* CsLiCdF4 in P4/mmm, constrained to the CsLiCoF4 lattice: r²SCAN orientationally averaged effective hole mass (harmonic average) 1.218 m0